DFT results

[DFT-PBE] A-type yttria(11-20) slab, 3.7-Å-thick slab: electron affinity χ = 1.83 eV; vs observed: Y2O3 (Ia-3): electron affinity = 1.84 eV
[DFT-PBEsol] W₂MoS₃Se₃, free-standing 2D crystal (remark: doubtful): electron affinity χ = 3.62 eV
[DFT-r2SCAN] Al2GaAs3 (Imm2), (010) surface, 12.2 Å film: electron affinity χ = 4.07 eV
[DFT (LDA)] stishovite (silicon dioxide) (#136), (110) facet, 5.9-Å-thick slab: electron affinity χ = 4.24 eV; vs observed: SiO2 (amorphous): electron affinity = 0.9 eV (298 K)
[DFT-PBEsol] wurtzite silicon carbide(10-10) slab, 10.7 Å slab, dangling bonds saturated with H: electron affinity χ = 2.31 eV
[r2SCAN+D3(BJ)] SnSi₂(11-20) slab (#156), 6.2 Å slab, dangling bonds saturated with H: electron affinity χ = 3.23 eV
[PBE+D3(BJ)] InGa5Se4S2 (Cm), sheet, 2 layers (remark: doubtful): electron affinity χ = 4.05 eV
[WC] MgHgZn2O4 (P3m1), (11-20) surface, 6.7 Å film: electron affinity χ = 4.25 eV
[DFT-r2SCAN] GaAl₂AsSb₂(010) slab (#44), 12.7-Å-thick slab: electron affinity χ = 4.27 eV
[DFT-PBEsol] hafnium germanate (HfGeO₄) (#88), (001) facet, 5.3-Å-thick slab: electron affinity χ = 4.08 eV
[HSE06@PBE] TlI, (110) film, about 15 Å thick, with K for the outermost Tl: electron affinity χ = 2.94 eV
[DFT-PBEsol] anatase hafnia(001) slab, 5.2-Å-thick slab: electron affinity χ = 2.01 eV; vs observed: HfO2 (phase not stated): electron affinity = 2.5 eV
[revPBE] TlH, free-standing 2D crystal: electron affinity χ = 3.82 eV
[DFT-PBE] hexagonal antiperovskite Ba₃NSb(11-20) slab, 11.4-Å-thick slab: electron affinity χ = 2.03 eV
[HSE06@PBE] indium(III) arsenide (InAs), slab model of the (110) surface, with a thickness of about 11 Å: electron affinity χ = 4.13 eV
[DFT-PBE] Ge3Si (R3m), (11-20) surface, 4.0 Å film, hydrogen-capped: electron affinity χ = 2.62 eV
[DFT-r2SCAN] HfSn₃S₈, free-standing 2D crystal: electron affinity χ = 5.77 eV
[HSE06@PBE] BiSbTe3 (P2/m), sheet, 1 layer: electron affinity χ = 4.14 eV
[DFT-r2SCAN] zinc blende Si₀.₅Ge₀.₅(110) slab (#216), 4.0 Å slab, dangling bonds saturated with H: electron affinity χ = 2.79 eV
[DFT (LDA)] ordered GeS₀.₅Se₀.₅, neutral S vacancy (VS) in a sheet, periodic cell with 36 atoms (remark: doubtful): electron affinity χ = 4.03 eV
[HSEsol] ordered Mg₀.₂₅Zn₀.₇₅O(11-20) slab (#160), 6.5-Å-thick slab: electron affinity χ = 3.71 eV
[HSE06@PBE] ordered Hg₀.₂₅Mg₀.₇₅S₀.₅Se₀.₅(11-20) slab (#156), 6.2-Å-thick slab: electron affinity χ = 3.53 eV
[HSE06@PBE] chalcopyrite zinc tin phosphide(110) slab, 6.0-Å-thick slab: electron affinity χ = 4.94 eV; vs observed: ZnSnP2 (chalcopyrite, I-42d): electron affinity = 4.25 eV
[HSE06@PBE] ZrPtSi (F-43m), (110) surface, 10.7 Å film (remark: doubtful: the step to a band edge, which was taken from another method's bands, may not hold here): electron affinity χ = 3.56 eV
[DFT-PBE] La₂YLuO₆(11-20) slab (#156), 5.7-Å-thick slab: electron affinity χ = 1.41 eV
[DFT (LDA)] tungsten telluride (WTe₂), free-standing 2D crystal: electron affinity χ = 3.76 eV
[DFT-PBE] InGa2Al2Sb5 (R3m), (11-20) surface, 6.7 Å film: electron affinity χ = 4.56 eV
[DFT-PBE] CsCNO(001) slab (#62), 11.2-Å-thick slab: electron affinity χ = 1.22 eV
[PBE0@PBE] ZnO (F-43m), (110) surface, 9.8 Å film: electron affinity χ = 4.45 eV; vs observed: ZnO (P63mc): electron affinity = 4.35 eV (approximate)
[DFT-PBEsol] PtPdTe4 (P21/c), (001) surface, 6.6 Å film: electron affinity χ = 4.62 eV
[DFT-PBE] monoclinic Ba₂BiTaO₆(010) slab, 9.1-Å-thick slab: electron affinity χ = 3.48 eV
[DFT-r2SCAN] galena (lead(II) sulfide), (001) facet, 8.9-Å-thick slab: electron affinity χ = 3.32 eV; vs observed: PbS (Fm-3m): electron affinity = 4.6 eV (300 K)